Simulation summary

According to r2SCAN, NdIr3B2 (P6/mmm) has a 5d orbital population per Nd atom (occupied states) of 2.2, an occupied Nd 5d band center relative to the Fermi level of -3.40 eV, a 5d orbital population per Ir atom (occupied states) of 7.8, an occupied Ir 5d band center relative to the Fermi level of -3.67 eV, a 2p orbital population per B atom (occupied states) of 2.5 and an occupied B 2p band center relative to the Fermi level of -4.96 eV.

At the r2SCAN level, VMn₂Ga₅ (I4/mmm) shows a 4p orbital population per Ga atom (occupied states) of 2.3 and an occupied Ga 4p band center relative to the Fermi level of -4.27 eV.

At the r2SCAN+rVV10 level, Bi2SnS4 (R-3m) shows a 6s orbital population per Bi atom (occupied states) of 2.0, a centre of gravity of the occupied Bi 6s states with respect to the top of the valence band of -10.38 eV, a 6p orbital population per Bi atom (occupied states) of 2.2, a 5s orbital population per Sn atom (occupied states) of 1.9, a centre of gravity of the occupied Sn 5s states with respect to the top of the valence band of -5.32 eV and a 5p orbital population per Sn atom (occupied states) of 1.6.

At the r2SCAN+rVV10 level, C₁₀H₁₀Br₄Cl₂N₂O₂U (P1̄) shows a 4p orbital population per Br atom (occupied states) of 5.4, a centre of gravity of the occupied Br 4p states with respect to the top of the valence band of -0.68 eV, a 3p orbital population per Cl atom (occupied states) of 5.0 and a centre of gravity of the occupied Cl 3p states with respect to the top of the valence band of -2.88 eV.

According to r2SCAN, MgZn₅Al (Pnma) has a 3d orbital population per Zn atom (occupied states) of 10, an occupied Zn 3d band center relative to the Fermi level of -8.13 eV, a 3p orbital population per Al atom (occupied states) of 3.5 and an occupied Al 3p band center relative to the Fermi level of -3.94 eV.

According to r2SCAN, YRuRhP₂ (I4̄m2) has a 4d orbital population per Y atom (occupied states) of 2.2, an occupied Y 4d band center relative to the Fermi level of -3.45 eV, a 4d orbital population per Ru atom (occupied states) of 7.5, an occupied Ru 4d band center relative to the Fermi level of -3.21 eV, a 4d orbital population per Rh atom (occupied states) of 8.3 and an occupied Rh 4d band center relative to the Fermi level of -3.82 eV.

At the r2SCAN level, LaPd₄Zn₈ (I4/mmm) shows a 3d orbital population per Zn atom (occupied states) of 10 and an occupied Zn 3d band center relative to the Fermi level of -7.49 eV.

According to r2SCAN+rVV10, K₂NiCrSe₄ (Fddd) has a 3p orbital population per K atom (occupied states) of 6.0, an occupied K 3p band center relative to the Fermi level of -14.01 eV, a 3d orbital population per Ni atom (occupied states) of 8.7, an occupied Ni 3d band center relative to the Fermi level of -2.18 eV, a 3d orbital population per Cr atom (occupied states) of 5.0 and an occupied Cr 3d band center relative to the Fermi level of -2.51 eV.

At the r2SCAN level, AuSn₂ (Pnnm) shows a 5d orbital population per Au atom (occupied states) of 9.5, an occupied Au 5d band center relative to the Fermi level of -5.37 eV, a 5s orbital population per Sn atom (occupied states) of 1.6, an occupied Sn 5s band center relative to the Fermi level of -7.06 eV, a 5p orbital population per Sn atom (occupied states) of 2.5 and an occupied Sn 5p band center relative to the Fermi level of -2.98 eV.

At the r2SCAN+rVV10 level, Ba2InO (Cmcm) shows a 5p orbital population per Ba atom (occupied states) of 5.9, an occupied Ba 5p band center relative to the Fermi level of -14.15 eV, a 5s orbital population per In atom (occupied states) of 1.5, an occupied In 5s band center relative to the Fermi level of -5.12 eV, a 5p orbital population per In atom (occupied states) of 2.5 and an occupied In 5p band center relative to the Fermi level of -1.28 eV.

According to r2SCAN+rVV10, La8Ge3AsTe4 (R-3m) has a 5d orbital population per La atom (occupied states) of 2.0, a 4f orbital population per La atom (occupied states) of 0.1, an occupied La 4f band center relative to the Fermi level of -1.75 eV, a 4s orbital population per Ge atom (occupied states) of 1.4, an occupied Ge 4s band center relative to the Fermi level of -7.48 eV and a 4p orbital population per Ge atom (occupied states) of 3.1.

According to r2SCAN, Ni₂AuZn₄ (I4/mmm) has a 3d orbital population per Ni atom (occupied states) of 9.1, an occupied Ni 3d band center relative to the Fermi level of -1.70 eV, a 5d orbital population per Au atom (occupied states) of 9.8, an occupied Au 5d band center relative to the Fermi level of -5.84 eV, a 3d orbital population per Zn atom (occupied states) of 10 and an occupied Zn 3d band center relative to the Fermi level of -7.56 eV.

According to r2SCAN, Y₂Ni₃IrSi₄ (P4̄m2) has a 4d orbital population per Y atom (occupied states) of 2.3, an occupied Y 4d band center relative to the Fermi level of -3.04 eV, a 3d orbital population per Ni atom (occupied states) of 8.9, an occupied Ni 3d band center relative to the Fermi level of -2.60 eV, a 5d orbital population per Ir atom (occupied states) of 8.1 and an occupied Ir 5d band center relative to the Fermi level of -3.74 eV.

At the r2SCAN+rVV10 level, CaY3Bi4 (P2/c) shows a 4d orbital population per Y atom (occupied states) of 1.9, a 6s orbital population per Bi atom (occupied states) of 1.7, an occupied Bi 6s band center relative to the Fermi level of -10.14 eV, a 6p orbital population per Bi atom (occupied states) of 4.0 and an occupied Bi 6p band center relative to the Fermi level of -1.55 eV.

At the r2SCAN level, Sr₂Pt₄AlGe₃ (P4̄m2) shows a 4p orbital population per Ge atom (occupied states) of 3.0 and an occupied Ge 4p band center relative to the Fermi level of -3.70 eV.

At the r2SCAN level, BaPdIn₂Sn (I4mm) shows a 5p orbital population per In atom (occupied states) of 2.1, an occupied In 5p band center relative to the Fermi level of -2.84 eV, a 5s orbital population per Sn atom (occupied states) of 1.5, an occupied Sn 5s band center relative to the Fermi level of -7.12 eV, a 5p orbital population per Sn atom (occupied states) of 3.0 and an occupied Sn 5p band center relative to the Fermi level of -2.31 eV.